DFT (r2SCAN) predicts that an O atom (bonded to 1 In, 1 Ga and 1 Zn; 3.88 Å from the defect) at an O vacancy (charge +2; the missing O was bonded to 1 In and 2 Ga; nearest metals Ga at 1.9 Å, Ga at 2.2 Å, In at 2.7 Å, Ga at 3.2 Å and Zn at 3.5 Å) in low-density amorphous InGaZnO₄ (5.24 g/cm³) (remark: such values missed their lab check; a learned potential made the glass) has a quadrupole coupling C_Q of ¹⁷O of 4.89 MHz and a field-gradient asymmetry η of 0.48.

RPBE//r2SCAN+rVV10 gives the etch step NF3(g) → F (on 1 Al) + NF2 (on 1 O) (NF3 breaking its N-F bond) on bare α-Al2O3(0001) (1.37 nm² cell) (remark: not checked against measurements; a lower path may exist) an activation barrier (from the adsorbed state) of 0.25 eV, a transition-state energy (relative to the separated reactants) of 0.20 eV, a reverse barrier of 1.32 eV and an overall barrier (largest rise from any state to a later one) of 0.25 eV.

ωB97M-V//ωB97X-D3(BJ) gives the gas-phase dissociative electron attachment e⁻ + Pb(OH) → Pb⁻ + OH (remark: not checked against measurements) a thermochemical threshold energy at 0 K of 2.41 eV.

PBEsol at r2SCAN's lattice predicts that Hf on Si's site next to interstitial O in α-quartz SiO2 [P3221] (charge 0, C1 symmetry) has a bond length O-O (at the defect) of 1.544 Å.

rev-vdW-DF2 gives Ni/Si-terminated NiSi(111) with an adlayer of Si atoms (simulation cell of 1.16 nm² in the surface plane) (remark: lies above a mixture of thinner and denser layers in rev-vdW-DF2) a work function (10.4 per nm²) of 4.71 eV and a mean Bader charge per adsorbate (10.4 per nm²) of 0.08 e.

HSE06 ΔSCF on r2SCAN+rVV10 geometries gives a surface Hf atom (bonded to 6 O, and to F of the adsorbate; 1.6 Å below the adsorbate-free surface's top heavy atom; one of 2 alike) beside intact adsorbed BF3 on hydroxylated monoclinic HfO₂(-111) surface (2.3 terminal OH/nm², 2.3 bridging OH/nm²) (adsorption density 0.76 nm⁻²) (remark: its lab check passed, but had no case like this; its calibration, in a metal, may not carry over; less sure for a transition metal in a compound) a core-level Hf 4f7/2 binding energy (from the vacuum level of the adsorbate-free surface, calibrated to one measured line) of 21.77 eV.

DFT (LDA) gives oxygen-deficient antipolar Pbca Hf₀.₅Zr₀.₅O₂ with cation fractions of 12.5% Y and 6.25% Ti compensated by vacancies at 3.12% of the oxygen positions (0 GPa, Hf₁₃Zr₁₃Y₄Ti₂O₆₂ quasirandom supercell, single configuration) (remark: not checked against measurements) an energy relative to the polar Pca21 phase of -2.5 meV per formula unit.

scalar-relativistic MP2 predicts that the Be + Kr system (two neutral atoms in free space) (ΔE = E_pair − ΣE_atom, lowest electronic state identified) (remark: not checked against measurements) has an interaction energy (0.35 Å apart) of 901.5 eV, an interaction energy (0.4 Å apart) of 655.2 eV, an interaction energy (0.45 Å apart) of 480.2 eV, an interaction energy (0.5 Å apart) of 357.8 eV, an interaction energy (0.6 Å apart) of 211.0 eV and an interaction energy (0.7 Å apart) of 134.0 eV.

r2SCAN+rVV10//rev-vdW-DF2 predicts that the step in which adsorbed CH₂CH and adsorbed O react to give adsorbed C₂H₂ and adsorbed OH on Ir(111) (remark: not checked against measurements) has a reaction energy (each species adsorbed separately) of -0.19 eV.

B2GP-PLYP-D3(BJ)//ωB97X-D3(BJ) gives the gas-phase dissociative ionization e⁻ + TeCl(NMe2) → TeCl⁺ + NMe2 + 2 e⁻ (remark: not checked against measurements) a thermochemical threshold energy at 0 K of 10.82 eV.

r2SCAN+rVV10 gives wurtzite AlN with Mg on 12.5% of the cation sites and Zr on 12.5% of the cation sites (stress-free, one quasi-random Al36Mg6Zr6N48 cell) a longitudinal sound speed along c at open circuit of 9.13 km/s.

LAK on r2SCAN geometries gives an O atom (bonded to 1 In, 1 Ga and 1 Zn; 3.79 Å from the defect) at interstitial H (charge -1; as H on metal; nearest metals Ga at 1.8 Å, In at 2.0 Å, Zn at 2.5 Å, In at 3.1 Å and Ga at 3.2 Å) in amorphous In-Ga-Zn-O (In:Ga:Zn = 2:1:1) (remark: such values missed their lab check; a learned potential made the glass; usually not the lowest form at this charge) a quadrupole coupling C_Q of ¹⁷O of 4.51 MHz.

scalar-relativistic r2SCAN gives an isolated pair of neutral W and Au atoms (lowest electronic state found, spin-unrestricted) a net number of unpaired spins (1 Å apart) of 5, a net number of unpaired spins (1.1 Å apart) of 5, a net number of unpaired spins (1.2 Å apart) of 5, a net number of unpaired spins (1.3 Å apart) of 5, a net number of unpaired spins (1.4 Å apart) of 5 and a net number of unpaired spins (1.5 Å apart) of 5.

transition-state theory on RPBE//r2SCAN+rVV10 gives the etch step Br2(g) → Br (on 1 Mg) + Br (on 1 O) (Br2 breaking its Br-Br bond) on uncovered MgO (100) crystal face (periodic slab with a lateral area of 1.41 nm²) (remark: not checked against measurements) a log10 of the rate of crossing the barrier in s⁻¹ (from the gas at 1 Torr, per free site, 250 °C) of -6.6, a log10 of the rate of crossing the barrier in s⁻¹ (from the gas at 1 Torr, per free site, 600 °C) of -2.9, a log10 of the rate constant of crossing the barrier in s⁻¹ (from the adsorbed state, 25 °C) of -8.9, a log10 of the rate constant of crossing the barrier in s⁻¹ (from the adsorbed state, 250 °C) of 0.4 and a log10 of the rate constant of crossing the barrier in s⁻¹ (from the adsorbed state, 600 °C) of 5.4.

r2SCAN-D4//ωB97X-D3(BJ) gives the gas-phase dissociative electron attachment e⁻ + AlMe2(CH2SiMe3) → AlMe2⁻ + CH2SiMe3 (remark: not checked against measurements) a thermochemical threshold energy at 0 K of 2.62 eV.

rev-vdW-DF2 predicts that titanium cluster (n = 4) on a bare GaN(10-10) substrate (adsorbed without reacting with the surface) (remark: the same calculation in r2SCAN+rVV10 missed its lab check; a much lower form may have been missed; rests on an intact structure that is metastable against reacting with the surface; the flat form isn't level) has an energy of the heaped or upright form less the flat-lying form of 2.13 eV.

HISS predicts that near-interface Al_In plus H in an a-Al₂O₃/a-In₃GaZn₂O₈ stack (0.1 Å into the a-Al₂O₃ from interface 1) (remark: one site in one model; includes a wider rearrangement of the stack; its depth differs with its charge; the same calculation in HSE06 missed its lab check) has a transition level above valence band of amorphous In3GaZn2O8 (+3/+1) of 1.23 eV.

PBE0-D3(BJ) predicts that gaseous TaF4Br has a dipole moment of 1.07 D, a HOMO energy of -9.70 eV, a calculated HOMO-LUMO gap of 6.84 eV, a zero-point energy of 25.8 kJ/mol, a standard entropy at 298 K of 381 J/(mol K) and a harmonic wavenumber of the strongest infrared band of 661 cm-1.

binary-encounter-Bethe (BEB) theory on Hartree-Fock orbitals with an ωB97M-V threshold predicts that gaseous WF6(SMe2) (name: (dimethyl sulfide)hexafluorotungsten) (remark: not checked against measurements; Hartree-Fock's electronic state may differ from DFT's) has a total electron-impact ionization cross section at 12 eV of 0.190 Å², a total electron-impact ionization cross section at 15 eV of 0.644 Å², a total electron-impact ionization cross section at 20 eV of 2.56 Å², a total electron-impact ionization cross section at 30 eV of 7.87 Å², a total electron-impact ionization cross section at 50 eV of 13.6 Å² and a total electron-impact ionization cross section at 70 eV of 15.8 Å².

r2SCAN+rVV10//rev-vdW-DF2 gives CH₂CN* on Si-terminated CoSi₂(111) (remark: the same calculation in rev-vdW-DF2 missed its lab check) a formation energy (against CH4(g), NH3(g) and H2(g)) of 3.20 eV.

RPBE//rev-vdW-DF2 predicts that SiCl₃F* -> SiCl₂F* + Cl* on RhSi(011) with the MnP structure, Si-terminated, in the b < a < c setting (remark: further bonds break past the saddle) has an energy of the transition state relative to the gas-phase reactant of 1.36 eV.

r2SCAN-D4//ωB97X-D3(BJ) predicts that e + NiOCl → Cl + NiO+ + 2e (dissociative ionization, gas phase) (remark: not checked against measurements) has a thermochemical threshold energy at 0 K of 13.05 eV.

r2SCAN+rVV10 predicts that pseudomorphic zirconium on vanadium (100) has a biaxial misfit strain (positive if stretched) (against fcc (100) at the same volume per atom) of -7.2 %.

optB88-vdW//rev-vdW-DF2 gives CH₃CCH* on the Ni-terminated δ-Ni₂Si(100) surface (axes b < a < c) (remark: the same calculation in rev-vdW-DF2 missed its lab check) an adsorption energy (negative if bound) of -1.88 eV and a formation energy (against CH4(g) and H2(g)) of 2.89 eV.

rev-vdW-DF2 predicts that the reaction Cu(cod)* → Cu* + cod* on Al-terminated θ-CuAl2(001) (cod: 1,5-cyclooctadiene) (remark: the saddle has no imaginary mode on a rigid slab; the surface itself rearranges) has a Cu-C distance in the transition state (breaking bond) of 2.88 Å, a net Bader charge on the adsorbate in the transition state of -2.36 e and a zero-point correction to the forward barrier of -0.01 eV.

r2SCAN on PBEsol geometries gives randomly distributed B interstitials in Ti [P6₃/mmc] (N_defects/N_sites = 3.1/100) a density of states at the Fermi level of 0.79 states/(eV atom).

RPBE//r2SCAN+rVV10 predicts that the removal of one surface atom as H2O(g) on bixbyite-type In₂O₃(111) with 3.4 HCl per nm² adsorbed on the clean surface (lateral cell area of 1.78 nm²) (remark: not checked against measurements; an upper bound) has a removal energy (at the easiest site found, with any ligands taken from the surface) of 0.20 eV.

transition-state theory on PBEsol predicts that one adsorbed Rh atom at a B-type step (triangular microfacet) of Rh(111) with an alternating Rh–Al step edge (remark: the same calculation in r2SCAN+rVV10 missed its lab check on barriers; the adatom is metastable, as it's lower once it enters or rearranges the surface; the added element's arrangement is assumed) has a rate per path of hopping along the step's foot (25 °C) of 19 s⁻¹, a rate per path of hopping along the step's foot (100 °C) of 2900 s⁻¹, a rate per path of hopping along the step's foot (250 °C) of 900000 s⁻¹ and a rate per path of hopping along the step's foot (400 °C) of 2.2e+07 s⁻¹.

LAK on r2SCAN geometries predicts that InP (F-43m) with Be on 1.56% of the In sites (3.1×10²⁰ cm⁻³) (periodic array of neutral dopants, at the undoped r2SCAN+rVV10 lattice, no spin-orbit coupling) (remark: the same calculation in HSE06 missed its lab check) has a rise of the absorption edge of 0.201 eV, an optical effective mass of the holes of 0.548 m_e and a unscreened plasma energy of 0.879 eV.

HSE06 on r2SCAN+rVV10 geometries predicts that h-BN-like GaN with 6.25% B substitution on the cation sublattice, layers constrained to be planar (0 GPa, Ga₄₅B₃N₄₈ quasirandom supercell, single configuration) (remark: not checked against measurements) has a highest filled level relative to the wurtzite phase's (aligned at the anions) of 0.19 eV and a lowest empty level relative to the wurtzite phase's (aligned at the anions) of -0.16 eV.

DFT (r2SCAN) gives GaAs (F-43m) with a substitutional bismuth concentration of 1.4×10²¹ cm⁻³ (6.25% of the arsenic sublattice) (host at its undoped r2SCAN lattice constants, with an ordered array of neutral impurities) (remark: not checked against measurements) a calculated change in the band gap from the dopants' lattice strain alone of -0.178 eV.

ωB97M-V//PBE0-D3(BJ) gives the gas-phase reaction NbF4(OMe) → NbF4 + OMe (remark: not checked against measurements) a bond dissociation enthalpy at 298 K of 365.8 kJ/mol, a Gibbs energy of reaction at 298 K and 1 bar of 314 kJ/mol, a Gibbs energy of reaction at 500 K and 1 bar of 276 kJ/mol and a Gibbs energy of reaction at 700 K and 1 bar of 238 kJ/mol.